Simulation summary

The reaction Ru(tmm)(CO)3 → Ru(tmm)(CO)2* + CO (Ru(tmm)(CO)3 = tricarbonyl(trimethylenemethane)ruthenium) at a full inhibitor layer of acetylacetone (enol) (bound by Hacac + OH* → C5H7O2* + H2O; 2.8 per nm²) on Cu2O(100) with 5.6 bridging OH per nm² (a model of copper's native oxide) (1.43 nm² cell) was studied in rev-vdW-DF2//r²SCAN+rVV10 (remark: not checked against measurements), where its ΔE<sub>r</sub> for forming the adsorbed products from the non-interacting reactants equals 2.62 eV and its ΔE<sub>rxn</sub> (separated reactants → separated products) equals 2.64 eV.

gaseous Pt(O2CH)2 (name: bis(formato)platinum) was studied in binary-encounter-Bethe (BEB) theory on Hartree-Fock orbitals with an ωB97M-V threshold (remark: not checked against measurements; Hartree-Fock's electronic state may differ from DFT's), where its total electron-impact ionization cross section Q<sub>ion</sub>(70 eV) equals 13.4 Å², its total electron-impact ionization cross section Q<sub>ion</sub>(100 eV) equals 13.8 Å², its total electron-impact ionization cross section Q<sub>ion</sub>(200 eV) equals 12.0 Å², its total electron-impact ionization cross section Q<sub>ion</sub>(500 eV) equals 7.53 Å² and its total electron-impact ionization cross section Q<sub>ion</sub>(1000 eV) equals 4.70 Å².

Within PBE0-D3(BJ)/SMD//B3LYP-D4, the aqueous oxidation of the Si-Si bond of SiH(OH)-Si on an edge of a ten-atom cage cut from silicon and capped with H, as on a (100) face (a cluster model of silicon) by peracetic acid (multistep oxidation in 1 M etchant with 3 extra explicit solvent waters) (remark: this method missed its lab check; the change with temperature is unreliable; a lower path may exist) is found to have a lg(k/s⁻¹) per bond from Eyring theory at 80 °C and c(etchant) = 1 mol/L of 0.3.

HfO<sub>2</sub> in the polar orthorhombic Pca2_1 phase ((101) thin film, -3% biaxial misfit strain, collective polarization reversal passing through the tetragonal structure) was studied in r²SCAN (remark: not checked against measurements; the tetragonal structure is no minimum here, so the path may pass by others), where its P<sub>s</sub> = ΔP/2 along the c axis equals 57.5 μC cm⁻².

Within RPBE, fcc-Cu bicrystal with interstitial C at the asymmetric Σ27 (1 -4 1)/(-11 -4 5) interface, 35.4° misorientation (stability rank 10 (of 65 sites, from the most stable down) by ML interatomic potential, 1.23 solute atoms per nm² of area) (remark: not checked against measurements) is found to have a segregation energy E<sub>seg</sub>, referenced to the lowest-energy site in bulk Cu (negative means segregation is favorable) of -0.58 eV.

The reaction Si-CH3 + H2 → Si-H + CH4 of one molecule with one Si-CH3 bond in methyl-terminated OSG (SiCOH) with Me/Si ≈ 0.67 (Si<sub>27</sub>C<sub>18</sub>O<sub>45</sub>H<sub>54</sub> cell) (attack at the Si of one SiO3C1 unit, 1.84 Å bond taken as typical, leaving C attached to 3 H and 1 Si at 110°, 110° and 111° to this bond) was studied in r²SCAN on r²SCAN+rVV10 geometries (remark: barely checked against measurements; the glass is a bond-switching model; other bonds change too; probably about 0.2 eV too low, to judge by coupled cluster on molecules), where its transition-state energy relative to the gas-phase molecule and pristine glass equals 3.03 eV and its energy barrier relative to the most stable pre-reaction complex at the bond equals 3.07 eV.

amorphous Ru<sub>70</sub>Ta<sub>30</sub> with one Ru atom replaced by Cu (sample mean, one value per site) was studied in PBEsol on r²SCAN geometries (remark: not checked against measurements; a learned potential made the glass; sites were chosen for an easy hop of the host's atom), where its E<sub>bind</sub> to an adjacent Ru vacancy (> 0 for attraction) equals 0.09 eV and its vacancy exchange barrier with a neighboring Ru vacancy equals 0.27 eV.

Phosphorus replacing tantalum at the pure screw (1/2)⟨111⟩ dislocation in tantalum (Im-3m) (b = 1/2⟨111⟩, ξ ∥ ⟨111⟩, defect repeated periodically every 8.5 Å along the line) was studied in GGA-PBEsol (remark: the same calculation in r2SCAN missed its lab check), where its dislocation binding energy E<sub>b</sub> (E<sub>b</sub> > 0 means attraction) equals 0.87 eV.

Within RPBE, fluorine at the coincidence-lattice interface of molybdenum (110) with the nitrogen-terminated (0001) face of WC-type TaN (interfacial solute density of one atom per 1.05 nm², 15:14 surface cells in coincidence at 0.4°, TaN side strained by 1.4% and -0.7%) (remark: not checked against measurements; an idealized interface, with no sites tried inside the TaN) is found to have an energy change on moving the solute from a substitutional site in bulk Mo to the most stable segregation site of -1.77 eV.

Cd on Ta's site in rock-salt TaC (Fm-3m) was studied in RPBE (remark: not checked against measurements), where its principal value of the isotropic elastic dipole tensor, P (positive = expansive) equals 9.2 eV.

An O atom (bonded to 3 In and 1 Zn; 3.03 Å from the defect) at an O vacancy (charge 0; the missing O was bonded to 1 Ga and 2 Zn; nearest metals Ga at 1.5 Å, Zn at 1.6 Å, Zn at 1.7 Å, Zn at 3.2 Å and Ga at 3.3 Å) in amorphous In-Ga-Zn-O (In:Ga:Zn = 1:1:2) was studied in r²SCAN (remark: not checked against measurements; a learned potential made the glass; with the core hole its sign may differ), where its initial-state ΔBE(O 1s) vs. the O mean in the defect-free film equals -0.52 eV and its initial-state O 1s core-level binding energy shift relative to the same atom in the defect-free structure equals -0.03 eV.

a pair of neutral Ir atoms in vacuum (lowest state found, head-on (180° c.m. scattering), c.m. energies) was studied in scalar-relativistic MP2 (remark: not checked against measurements; lacks spin-orbit coupling, which matters here), where its r<sub>min</sub> at 30 eV equals 1.436 angstrom, its r<sub>min</sub> at 100 eV equals 1.221 angstrom and its r<sub>min</sub> at 300 eV equals 1.006 angstrom.

C on N's site at the intrinsic stacking fault on (111) in BN (F-43m) (charge -1) was studied in r²SCAN, where its Bader charge on C at the site closest to the fault plane equals -2.63 e, its d<sub>NN</sub>(C), site closest to fault plane equals 1.553 angstrom, its QTAIM charge of C at a site remote from the fault equals -2.64 e and its d<sub>NN</sub>(C) far from the fault equals 1.55 angstrom.

Within PBE0-D3(BJ)//ωB97X-D3(BJ), the MoO⁻ + S dissociation channel of electron attachment to an isolated MoOS molecule (remark: not checked against measurements; a ground state's spin is unsure) is found to have a thermodynamic threshold (T = 0 K) of 3.76 eV.

Within r²SCAN, wurtzite AlN alloyed with Be and Ti at 25% and 25% of the cation sites, respectively (fully relaxed, single Al<sub>24</sub>Be<sub>12</sub>Ti<sub>12</sub>N<sub>48</sub> SQS) (remark: the same calculation in r2SCAN+rVV10 missed its lab check) is found to have an ε∞ (E ⊥ c) of 5.51 and an ε<sub>∞</sub>,∥ of 5.87.

W diffusion by exchange with a vacancy in ruthenium aluminide (Pm-3m) (Al-site substitutional–vacancy pair, vacancy also on the Al site) was studied in RPBE on r²SCAN geometries (remark: not checked against measurements; activation energies built on it missed their lab check), where its migration barrier in all three dimensions equals 4.17 eV and its highest transition-state energy among the impurity hops, referenced to the ground-state impurity–vacancy complex equals 4.17 eV.

wurtzite ZnO with 16.7% Mg on the cation sublattice ((0001) layer under equibiaxial strain of -1%, one Zn<sub>40</sub>Mg<sub>8</sub>O<sub>48</sub> special quasi-random cell, domain-wall-free polarity inversion through the h-BN-like layered structure) was studied in GGA-PBEsol (remark: the same calculation in r2SCAN+rVV10 missed its lab check; real films switch at far lower fields), where its intrinsic E<sub>c</sub> from the steepest slope of the path (forward) equals 30.9 MV/cm and its intrinsic coercive field for backward switching, from the steepest slope of the energy path equals 30.8 MV/cm.

Within optB88-vdW//rev-vdW-DF2, the reaction Cu(dmap)2* → Cu(CH3N(CH3)CH2CH(CH2)O)(dmap)* + H* on Al-terminated θ-CuAl2(001) precovered with 15.9 Al per nm² (1.83 nm² cell, dmap: 1-dimethylamino-2-propoxide) (remark: the same calculation in rev-vdW-DF2 missed its lab check on clean surfaces' barriers; the surface itself rearranges; only an estimate, as no saddle converged) is found to have a transition-state energy relative to the gas-phase reactant of -2.35 eV and a coverage-induced shift of the transition-state energy from its clean-surface value, both relative to the gas phase of 0.81 eV.

A Zn atom (bonded to 5 O; 3.02 Å from the defect) at an O vacancy holding one H (charge -1; as H on metal; the missing O was bonded to 1 In, 2 Ga and 1 Zn; nearest metals Ga at 1.7 Å, Ga at 1.7 Å, Zn at 1.9 Å, In at 2.6 Å and Ga at 3.2 Å) in amorphous In-Ga-Zn-O (In:Ga:Zn = 1:3:6) was studied in r²SCAN (remark: not checked against measurements; a learned potential made the glass; metals trap two of the electrons, and in HSE06 such forms are almost never as stable as charge +1; without the cell's charged background, about 0.2 eV higher per unit of positive charge; with the core hole its sign may differ), where its initial-state ΔBE(Zn 1s) vs. the Zn mean in the defect-free film equals -0.48 eV and its initial-state Zn 1s core-level binding energy shift relative to the same atom in the defect-free structure equals -0.05 eV.

Me2AlCl on silicon(100)-(2×1) with one F atom on each dimer atom (molecular adsorption, coverage 0.85 nm⁻²) was studied in r²SCAN+rVV10 (remark: at best metastable, as a reacted form is lower in r2SCAN+rVV10), where its closest bonding distance of adsorbate Al to surface F equals 1.96 angstrom and its largest-magnitude change in Al-Cl bond length on adsorption (signed) equals 0.090 angstrom.

Within r²SCAN-D4//ωB97X-D3(BJ), the electron-attachment-induced cleavage of vapor-phase CF<sub>3</sub>CF<sub>2</sub>CH<sub>3</sub> into neutral CH<sub>3</sub>CF<sub>2</sub>CF<sub>2</sub> and the atomic fluorine anion (parent molecule: 1,1,1,2,2-pentafluoropropane) (remark: not checked against measurements) is found to have a thermodynamic threshold (T = 0 K) of 1.95 eV.

SiF<sub>4</sub> on clean α-Al<sub>2</sub>O<sub>3</sub>(0001) (molecular adsorption, coverage 0.73 nm⁻²) was studied in HSE06-D3//r²SCAN+rVV10 (remark: not checked against measurements; partly dissociated, with a bond stretched by over 18%; a bond of the surface opens), where its adsorption energy (negative if bound) equals -2.20 eV.

a 3-atom Ru cluster on bare WC(0001), ending in W (lowest form found, unreacted with the surface) was studied in r²SCAN+rVV10 (remark: this method missed its lab check), where its cluster binding energy per atom vs. separated adatoms on the surface (positive = bound) equals 0.23 eV, its energy to remove one atom from the cluster as an isolated adatom equals 0.47 eV, its energy per atom relative to the bulk metal equals 0.47 eV and its E<sub>bind</sub> per atom, free-atom reference (positive = stable) equals 6.20 eV.

Within HSE06 on r²SCAN geometries, an In atom (bonded to 4 O and 1 H; to 5 O without the defect; 1.99 Å from the defect) at interstitial H (charge -1; as H on metal; nearest metals In at 1.9 Å, In at 2.0 Å, In at 2.7 Å, Zn at 2.9 Å and In at 3.2 Å) in amorphous In-Ga-Zn-O (In:Ga:Zn = 3:1:1) (remark: such values missed their lab check, which had only other elements; a learned potential made the glass; usually not the lowest form at this charge; includes a lasting rearrangement of the glass; the sign means little, as η is near 1) is found to have a quadrupole coupling constant C_Q of ¹¹⁵In of -231 MHz.